First-principles data

crystal; space group; case; theory; remark; result
4H-SiC; P6_3mc, #186; oxygen substitutional on carbon neighboring a carbon vacancy defect, on a hexagonal C lattice site and a quasi-cubic C lattice site, respectively, total spin moment 0 μB in the +2 charge state and 1 μB in the +1 charge state; HSE06; "from an extrapolated curve; such barriers missed their lab check, and real ones can be far lower"; classical e⁻ capture barrier (CCD curve crossing, q_initial = +2) 0.70 eV
rutile SnO2; P4_2/mnm, #136; nitrogen substitutional on oxygen, spin-polarized, total moment 2 μB at charge state +1 and 1 μB at charge state 0; DD-r2SCAN; "one charge is never the lowest (negative U); such barriers missed their lab check, and real ones can be far lower"; "classical e⁻ capture barrier (CCD curve crossing, q_initial = +1) 0.36 eV; electron capture barrier from Marcus theory (initial charge state +1) 0.66 eV; ΔEb for hole capture, q = 0 (classical, from potential energy curves along the configuration coordinate) 0.01 eV; ΔEb for h⁺ capture (Marcus), initial charge state 0 0.02 eV"
Ge; -; substitutional aluminum atom neighboring a substitutional nitrogen atom, spin-polarized, total moment 1 μB at charge state -1 and 0 μB at charge state -2; HSE06; "one charge is never the lowest (negative U); the carrier changes its orbital on the way; from an extrapolated curve; such barriers missed their lab check, and real ones can be far lower"; ΔEb for hole capture, q = -2 (classical, from potential energy curves along the configuration coordinate) 0.01 eV
InGaZnO4; P2/m, #10; zinc on the gallium site neighboring a gallium vacancy defect, cation-ordered structure, total magnetic moment 1 μB for q = -1 and 0 μB for q = -2; HSE06; "one charge is never the lowest (negative U); the spin is unsure; the pair isn't bound at some charges; one vibration describes it poorly; from an extrapolated curve; such barriers missed their lab check, and real ones can be far lower"; ΔEb for hole capture, q = -2 (classical, from potential energy curves along the configuration coordinate) 0.17 eV
Si; -; substitutional bismuth atom neighboring a substitutional selenium atom, spin-polarized, total moment 0 μB at charge state +1 and 1 μB at charge state 0; r²SCAN; "it has rearranged away from the named sites; from an extrapolated curve; such barriers missed their lab check, and real ones can be far lower"; classical e⁻ capture barrier (CCD curve crossing, q_initial = +1) 0.05 eV
fluorite CaF2; -; oxygen substitutional on fluorine, spin-polarized, total moment 1 μB at charge state +2 and 0 μB at charge state +1; HISS; such barriers missed their lab check, and real ones can be far lower; "ΔEb for hole capture, q = +1 (classical, from potential energy curves along the configuration coordinate) 0.06 eV; ΔEb for h⁺ capture (Marcus), initial charge state +1 0.07 eV"
α-quartz SiO2; P3_221, #154; arsenic substitutional on silicon neighboring a carbon substitutional on oxygen, spin-polarized, total moment 1 μB at charge state +2 and 0 μB at charge state +1; HISS; "it has rearranged away from the named sites; the same atoms are lower as another defect; such barriers missed their lab check, and real ones can be far lower"; "ΔEb for hole capture, q = +1 (classical, from potential energy curves along the configuration coordinate) 0.01 eV; ΔEb for h⁺ capture (Marcus), initial charge state +1 0.00 eV"
ordered Hf0.5Zr0.5O2; Pc, #7; oxygen vacancy defect neighboring a hydrogen interstitial defect, O position, neighbour shell 1 Hf + 2 Zr averaging 2.11 Å, spin moment 1 μB at q = -2, 0 μB at q = -3; r²SCAN; "one charge would lose its carrier to a band; such barriers missed their lab check, and real ones can be far lower"; classical e⁻ capture barrier (CCD curve crossing, q_initial = -2) 0.31 eV